Calculated properties

* RbCl3 in Pnma, #62: G0W0@r²SCAN (with r²SCAN's spin-orbit coupling added) computed direct QP gap (G₀W₀+SOC) 5.64 eV, computed energy of the minimum direct gap above Eg in G₀W₀ with SO coupling 0.08 eV